First-principles data

CeErSe3 in Cmcm
functional: r²SCAN+rVV10
site moments without the 4f moments of Er (Ce): 0.99 μB

Ru4TaHf5 in P4/mmm
functional: DFT (r2SCAN)
interband ε2 (0.5 eV): 45
interband ε2 (0.75 eV): 34
interband ε2 (1 eV): 30
interband ε2 (1.25 eV): 31
interband ε2 (1.5 eV): 25
interband ε2 (2 eV): 23

Pd2NbGa in P4/mmm
functional: DFT (r2SCAN)
reflectance (450 nm): 44 %
reflectance (550 nm): 50 %
reflectance (633 nm): 59 %
reflectance (650 nm): 61 %

PdIr4Sc5 in P4/mmm
functional: DFT (r2SCAN)
states at the Fermi level: 0.27 per eV per atom

Tl2AgHg2Br8 in C2/m
functional: r²SCAN+rVV10
plasma frequency: 1.31 eV
rms Fermi velocity: 3.78 ×10⁵ m/s
resistivity times mean free path: 108 ×10⁻¹⁶ Ω m²
lowest plasma frequency: 0.06 eV
highest plasma frequency: 2.27 eV
resistivity times mean free path along best axis: 36.1 ×10⁻¹⁶ Ω m²

TaTl2Cl4F2 in C2/m
functional: r²SCAN+rVV10
electrons per atom (filled shells, Cl 3p): 5.4
band centre from the valence band top (filled shells, Cl 3p): -4.50 eV
electrons per atom (filled shells, F 2p): 5.5
band centre from the valence band top (filled shells, F 2p): -6.67 eV

ZnPtPdMg in I-4m2
functional: DFT (r2SCAN)
mean Bader charge (Mg): 1.62 e
mean Bader charge (Pd): -0.71 e
mean Bader charge (Pt): -1.34 e
mean Bader charge (Zn): 0.43 e

La10Ge4N3 in I4/mmm
functional: DFT (r2SCAN)
remark: metallic, and in good metals electrons carry most of the heat
bulk over shear modulus: 1.95
longitudinal sound speed: 4.26 km/s
transverse sound speed: 2.35 km/s
mean sound speed: 2.62 km/s
Debye temperature: 263 K
minimum lattice thermal conductivity: 0.56 W/(m K)

PtRhAc4Br2 in P2/m
functional: r²SCAN+rVV10
nearest neighbours (Ac–Rh): 2.96 Å
nearest neighbours (Ac–Pt): 3.00 Å
nearest neighbours (Ac–Br): 3.51 Å

InAu11Ca in C2/m
functional: DFT (r2SCAN)
permittivity at 633 nm (ε1): -14
permittivity at 633 nm (ε2): 11

Na2Sb2C2O4F6 in C2/c
functional: r²SCAN shifted to the HSE06 gap
refractive index at long wavelengths: 1.64
electronic permittivity: 2.70
refractive index at 589 nm: 1.67
birefringence at long wavelengths: 0.187
birefringence at 589 nm: 0.203
Abbe number: 36

Ag3Ga2Al6 in R-3m
functional: DFT (r2SCAN)
shear modulus: 16.6 GPa
Young's modulus: 47.1 GPa
Poisson ratio: 0.41
density: 5.74 g/cm³
hydrostatic bulk modulus: 90.8 GPa
universal anisotropy index: 2.3